The removal of one surface atom as TiF4(g) on rearranged form of fluorinated rutile TiO2(110), with terminal F and bridging F, after replacing 0.9 O per nm² by 2 F each (simulation cell with a 1.15 nm² cross-section parallel to the surface) was studied in rev-vdW-DF2//r2SCAN+rVV10 (remark: not checked against measurements; an upper bound; sensitive to the slab's thickness), where its E_rem, lowest value among the sites found, any ligands sourced from the surface equals 2.28 eV.

Within ωB97X-D3(BJ), gaseous AuCl(PMe3)⁺ (doublet, cation of: chloro(trimethylphosphine)gold) is found to have a Hirshfeld charge of the gold atom of 0.40 e, a Hirshfeld charge of the chlorine atom of -0.08 e, a Hirshfeld charge on the trimethylphosphine ligand of 0.68 e, an Au Hirshfeld spin population of 0.40, a Cl Hirshfeld spin population of 0.43 and a Hirshfeld spin on the P(CH3)3 fragment of 0.18.

Within r²SCAN, the Σ17 STGB with boundary plane (223) and tilt axis [11̄0] in cubic rock-salt MgO (remark: from thin grains and few k-points, so it can be tenths of an eV off; the two grains' band edges are offset, which narrows the gap) is found to have a calculated bandgap of 4.20 eV.

Within r²SCAN, an O atom (bonded to 2 In and 1 Zn; 3.20 Å from the defect) at an O vacancy holding one H (charge -1; as H on metal; the missing O was bonded to 1 In, 1 Ga and 1 Zn; nearest metals In at 1.8 Å, Zn at 1.9 Å, Ga at 2.1 Å, In at 2.7 Å and In at 3.5 Å) in amorphous form of InGaZnO₄ (remark: not checked against measurements; a learned potential made the glass; it may ionize in a larger cell; metals trap two of the electrons, and in HSE06 such forms are almost never as stable as charge +1; without the cell's charged background, about 0.2 eV higher per unit of positive charge; with the core hole its sign may differ) is found to have an initial-state contribution to the O 1s binding energy shift from the average over O atoms in the defect-free film of -0.60 eV and an initial-state chemical shift of the O 1s XPS binding energy from the same atom's defect-free value of -0.06 eV.

Within r2SCAN-D4//ωB97X-D3(BJ), the gas-phase dissociation AuMe3 → AuMe2 + CH3 (remark: not checked against measurements) is found to have a bond dissociation energy D_0 of 1.56 eV.

Within rev-vdW-DF2, the reaction MoCp2* + O* → Mo(cyclo[CCHCHCHCH])(Cp)* + OH* on Mo(110) (remark: this method puts whole depositions too far uphill) is found to have a reaction energy for separately adsorbed reactants and products of 0.51 eV.

wurtzite-structure Al₀.₇₅Sc₀.₂₅N with 6.25% cation-site occupancy by germanium and 2.08% charge-compensating metal-site vacancies (stress-free, Al₃₂Sc₁₂Ge₃N₄₈ SQS supercell, one configuration) was studied in HSE (remark: the same calculation in r2SCAN+rVV10 missed its lab check), where its kt² equals 15.4 %.

the reaction WH2Cp2* → WH2(cyclo[CCHCHCHCH])(Cp)* + H* on W(110) was studied in harmonic transition-state theory on optB88-vdW//rev-vdW-DF2 (remark: the same calculation in rev-vdW-DF2 missed its lab check on barriers; it probably has a faster way to split), where its lg(k_fwd/s⁻¹) at 200 °C equals 6.4, its lg(k_fwd/s⁻¹) at 300 °C equals 7.7, its lg(k_fwd/s⁻¹) at 400 °C equals 8.6, its common logarithm of the rate constant of the back reaction in s⁻¹ per site, at 300 °C and unit coverages equals -0.2 and its reactive sticking coefficient at 300 °C (log10) equals 0.0.

Within r2SCAN on r2SCAN+rVV10 geometries, a surface O atom (bonded to Hf, and to Mo of the adsorbate; accepting an H bond from O; level with the adsorbate-free surface's top heavy atom) beside the adsorbed product of the step O-H* + Mo(NtBu)2(NMe2)2 → O-Mo(NtBu)2(NMe2)* + HNMe2 on OH-terminated m-HfO₂(1̄11) (terminal OH: 2.3 nm⁻², bridging OH: 2.3 nm⁻²) (adsorbate coverage of 0.76 per nm²) (remark: the product may have lower forms) is found to have an O Bader charge (ground state) of -1.13 e and a QTAIM charge of O in the presence of the core hole, including the hole's charge of -0.73 e.

the gas-phase dissociative electron attachment e⁻ + i-C3F7OCH3 → CH3OC(CF3)2 + F⁻ (parent molecule: heptafluoroisopropyl methyl ether) was studied in r2SCAN-D4//ωB97X-D3(BJ) (remark: not checked against measurements), where its 0 K thermochemical limit for the reaction equals 1.29 eV.

Gd-doped polar orthorhombic Hf₀.₅Zr₀.₅O₂ (Pca2₁) with Gd on 6.25% of cation sites and charge-compensating vacancies on 1.56% of O sites ((111) film with εxx = εyy = -1% in the film plane, one quasirandom Hf₁₅Zr₁₅Gd₂O₆₃ supercell, monodomain, index 1 for the long axis, index 3 for the polarization direction relative to fluorite) was studied in r2SCAN+rVV10 (remark: not checked against measurements), where its d33,f (clamped film, out-of-plane) equals -3.04 pm/V.

Within r²SCAN, Ga on Si's site next to a vacancy of Si in diamond cubic Si (Fd-3m) (net spin 0 μB at charge +1 and 1 μB at charge 0) (remark: this method missed its lab check) is found to have a donor level (+/0) above Ev of 0.10 eV and a donor ionization energy (+/0) of 0.67 eV.

Within GGA-PBEsol, wurtzite-type Al₀.₈₃Sc₀.₁₇N with lutetium substituted on 8.33% of the cation sites (stress-free, Al₃₆Sc₈Lu₄N₄₈ SQS supercell, one configuration) is found to have an ε⊥^S (static, E ⊥ c) of 9.55 and a clamped static relative permittivity along the c axis of 12.64.

Within HSE, interstitial Ag in 4H-SiC (P63mc) (net spin 1 μB at charge 0 and 0 μB at charge -1, in a metastable form at charge 0) (remark: one charge is never the lowest (negative U)) is found to have an acceptor ionization energy (0/-) of 2.08 eV and an acceptor level (0/-) below Ec of 1.06 eV.

the Rh(211) surface with adsorbed Rh(acac)(CO)₂ (acac: acetylacetonate) was studied in detailed balance with unit sticking on r2SCAN+rVV10//rev-vdW-DF2 (remark: the same calculation in rev-vdW-DF2 missed its lab check on binding energies; some starts fell apart, so it may be short-lived; the slab's lower magnetic state isn't used), where its log10 of the thermal desorption rate constant k_des in s⁻¹ at 200 °C equals -32.5, its log10 of the thermal desorption rate constant k_des in s⁻¹ at 300 °C equals -23.7 and its log10 of the thermal desorption rate constant k_des in s⁻¹ at 400 °C equals -17.5.

Within r²SCAN, the point defect Au_{In} in bixbyite In₂O₃ (Ia3̄) (charge +2, on the In site with 6 O at 2.18 Å, atom: O with 1 Au at 2.03 Å and 3 In at 2.23 to 2.29 Å, 2.0 Å from the defect) is found to have a net Bader charge on O in the ground state of -1.06 e and a change in O Bader charge relative to the perfect crystal of 0.23 e.

Within r2SCAN + harmonic transition-state theory, interstitial N diffusion in AlIr (Pm3̄m) (P_NH₃ = P_H₂ = 1 bar, hypothetical dilute solution with compound formation suppressed) (remark: not checked against measurements; the real crystal is probably full of vacancies, unlike this ideal one) is found to have a log₁₀ of the permeability Φ (atoms m⁻¹ s⁻¹) at 100 °C of -37.8, a log₁₀ of the permeability Φ (atoms m⁻¹ s⁻¹) at 400 °C of -10.2 and a log₁₀ of the permeability Φ (atoms m⁻¹ s⁻¹) at 800 °C of 2.9.

Within DD-PBE0, an O vacancy holding one H in amorphous In-Ga-Zn oxide (In:Ga:Zn = 2:3:1) (remark: a learned potential made the glass; not checked against measurements) is found to have a standard deviation over vacancy sites of the energy change per H on trapping H from H₂ gas, charge 0 for the empty and +1 for the filled vacancy, Fermi level at the conduction band minimum (CBM) of 0.41 eV and a standard deviation over vacancy sites of the energy change per H on trapping H from H₂ gas, charge +2 for the empty and +1 for the filled vacancy, Fermi level at the conduction band minimum (CBM) of 0.56 eV.

Within r2SCAN+rVV10, the reaction B2H6(g) → BH3* + BH3(g) (dissociative adsorption; one BH3 stays on the Si atom) at the two atoms of one dimer (bare Si and bare Ge) on Si(001)-(2×1):H surface, apart from the reacting sites (cell cross-section 2.36 nm² parallel to the surface) (remark: this method missed its lab check on barriers; a lower path may exist; no saddle was found) is found to have an activation energy with respect to the adsorbed reactant of 1.10 eV and an overall energy barrier including desorption (largest rise from any state to a later one) of 1.10 eV.

Within r²SCAN, the point defect Ag_{In} in Al₇InN₈ (Cm) (ordered alloy) is found to have an Ag–N nearest-neighbour bond length for charge +1 of 2.12 angstrom, an off-centre displacement of the Ag atom at charge +1 of 0.00 angstrom, an Ag–N nearest-neighbour bond length for charge 0 of 2.12 angstrom, an off-centre displacement of the Ag atom at charge 0 of 0.06 angstrom, an Ag–N nearest-neighbour bond length for charge -1 of 2.13 angstrom and an off-centre displacement of the Ag atom at charge -1 of 0.07 angstrom.

Within rev-vdW-DF2, Cl substituting for one Si atom at a depth of 0.5 Å in Si-terminated tetragonal WSi₂(112) (Cl does not stay on-site when relaxed) (remark: this method missed its lab check on pure metals; a whole plane shifted sideways, so it may depend on the slab's size; metastable, as the impurity lies lower away from the site) is found to have a substitution energy of Cl for Si (Cl referenced to gas-phase HCl minus ½ H₂, Si to solid Si) of -0.38 eV and an E_seg (vs. equivalent site 4.4 Å deep, negative when this site is preferred) of -4.13 eV.

the gas-phase dissociative ionization e⁻ + SiPhF2 → SiF2⁺ + Ph + 2 e⁻ was studied in r2SCAN-D4//ωB97X-D3(BJ) (remark: not checked against measurements), where its 0 K thermochemical limit for the reaction equals 12.76 eV.

Within r2SCAN+rVV10, a full inhibitor layer of butylphosphonic acid (bound by BuPO3H2 → PC4H10O3* + H*) on wurtzite CoO(0001) with 5.7 bridging OH per nm² (a model of native cobalt oxide) (2.8 molecules per nm² in a 1.40 nm² surface cell) (remark: this method missed its lab check on layers' densities and losses; some protons have moved; the layer with a gap isn't in its best packing) is found to have a reaction energy for returning the most weakly bound molecule to the layer of -2.63 eV.

the gas-phase reaction TaCl5 → TaCl4 + Cl was studied in a collision-limit estimate on r2SCAN-D4//PBE0-D3(BJ) with Lindemann falloff (remark: not checked against measurements), where its upper-limit log10 k (k in s⁻¹) at 300 °C with 100 Pa of N₂ as bath gas equals -15.7.

CF2 adsorbed on bare C54-TiSi2(001) (coverage 0.64 per nm², intact) was studied in r2SCAN+rVV10 (remark: a lower site may have been missed; the thin slab distorts; the surface is metastable, as it has a lower form; at best metastable, as a reacted form is lower in r2SCAN+rVV10), where its surface deformation energy equals 0.45 eV, its adsorbate preparation energy equals 0.79 eV, its E_int between the deformed adsorbate and surface equals -4.05 eV, its non-local van der Waals contribution to the adsorption energy equals -0.20 eV, its ΔZPE_ads equals 0.04 eV and its highest normal-mode wavenumber of the adsorbate in the harmonic approximation equals 765 cm^-1.

Within r2SCAN+rVV10, the reaction HfCl4 → HfCl3* + Cl* at a full inhibitor layer of trimethylamine (bound by NMe3 → C3H8N* + ½ H2; 3.2 per nm²), less one molecule per cell, on bare Ru(0001) (1.57 nm² cell) is found to have a q_Bader of the reacting Hf atom at the transition state of 2.06 e and a q_Bader of the reacting Cl atom at the transition state of -0.59 e.

Within r2SCAN+rVV10, the reaction MoO2Cl2 → MoOCl2* + O* (dissociative adsorption) on uncovered Ir(111) surface (cell cross-section 1.02 nm² parallel to the surface) (remark: not checked against measurements) is found to have an adsorption energy before reaction (negative if bound) of -1.53 eV, a reaction energy relative to the separated reactants of -1.53 eV and a reaction energy ΔE, separated reactants → product, at the most favorable site found of -1.64 eV.

cyclo[CCH₂CHCHCHCHCHCH]* → cyclo[CCHCHCHCHCHCHCH]* + H* on Al-terminated θ-CuAl₂(001) was studied in harmonic transition-state theory on RPBE//rev-vdW-DF2, where its lg(k_fwd/s⁻¹) at 200 °C equals 4.3, its lg(k_fwd/s⁻¹) at 300 °C equals 6.0, its lg(k_fwd/s⁻¹) at 400 °C equals 7.2 and its common logarithm of the rate constant of the back reaction in s⁻¹ per site, at 300 °C and unit coverages equals 6.2.

Within PBEsol on r2SCAN+rVV10 geometries, SrTiO₃ (perovskite, 8 f.u. cell, 4 Ba in place of Sr) (one quasi-random cell, (001) film at -1% biaxial strain, space group P42mc, pseudocubic axes a ≤ b) (remark: this method missed its lab check; for one orientation of the dopants) is found to have an optical relative permittivity parallel to a of 6.34, an ε∞ (E ∥ b) of 6.34 and a high-frequency dielectric constant along c of 5.72.

Within transition-state theory on ωB97M-V//r2SCAN+rVV10, the reaction C4H10O3P* + H2O → BuPO3H2 + OH* at a full inhibitor layer of butylphosphonic acid (bound by BuPO3H2 + OH* → PC4H10O3* + H2O; 0.7 per nm²) on SiOCH model surface of methylated a-SiO₂ (2.8 Si-CH₃/nm², 1.4 OH/nm²) (in-plane cell area 1.45 nm², pressure of the gas 10 Pa) (remark: r2SCAN+rVV10 missed its lab check on layers' densities and losses; one patch of a glass that a learned potential made; the products lie above the transition state; the saddle covers only an earlier part of the step; the slab may have a lower form) is found to have an Arrhenius activation energy Ea with the adsorbed state as initial state, T = 250 °C of 0.62 eV, a base-10 logarithm of the unimolecular rate constant from the adsorbed state in s⁻¹ at 250 °C of 5.9 and a log10 of the reactive sticking probability at 250 °C of -6.5.

the aqueous etch step in which H2O, aided by H₃PO₄, breaks the Si-N bond of Si(OH)-NH at one corner of the silicon nitride model cage Si₄(NH)₆ with H on the other corners (associative attack at 1 molar etchant, with 3 more water molecules included explicitly) was studied in LC-ωPBE-D3(BJ)/SMD//B3LYP-D4 (remark: this method missed its lab check; the change with temperature is unreliable; ωB97M-V's Si-N barriers are far below those from measured etch rates), where its lg(k/s⁻¹) per bond from Eyring theory at 80 °C and c(etchant) = 1 mol/L equals 5.0 and its lg(k/s⁻¹) per bond from Eyring theory at 160 °C and c(etchant) = 1 mol/L equals 6.4.

Within ωB97X-D3(BJ), gaseous NbO2Cl⁺ (doublet, cation of: chlorodioxoniobium) is found to have a harmonic wavenumber of normal mode 1 of 6 in order of increasing frequency of 154 cm^-1, a harmonic wavenumber of normal mode 2 of 6 in order of increasing frequency of 197 cm^-1, a harmonic wavenumber of normal mode 3 of 6 in order of increasing frequency of 228 cm^-1, a harmonic wavenumber of normal mode 4 of 6 in order of increasing frequency of 496 cm^-1, a harmonic wavenumber of normal mode 5 of 6 in order of increasing frequency of 662 cm^-1 and a harmonic wavenumber of normal mode 6 of 6 in order of increasing frequency of 1073 cm^-1.